Computed values

## bimolecular gas-phase abstraction step SiCl3 + TiCl4 → SiCl4 + TiCl3
ωB97M-V//ωB97X-D3(BJ) results
remark: this method missed its lab check on transition metals' reaction enthalpies
ΔHr(T = 298 K): -118.4 kJ/mol
reaction Gibbs free energy (T = 100 °C, p = 1 bar): -116.2 kJ/mol
reaction Gibbs free energy (T = 200 °C, p = 1 bar): -115.4 kJ/mol
reaction Gibbs free energy (T = 300 °C, p = 1 bar): -114.5 kJ/mol
reaction Gibbs free energy (T = 400 °C, p = 1 bar): -113.5 kJ/mol